{"formula": "VFePd4", "sg": "Pmmm", "xc": "r2SCAN meta-GGA", "reflectance at 450 nm [%]": 66, "reflectance at 550 nm [%]": 66, "reflectance at 633 nm [%]": 65, "reflectance at 650 nm [%]": 65}
{"formula": "CaRhIn4", "sg": "Cmcm", "xc": "r2SCAN meta-GGA", "reflectance at 450 nm [%]": 58, "reflectance at 550 nm [%]": 62, "reflectance at 633 nm [%]": 67, "reflectance at 650 nm [%]": 67}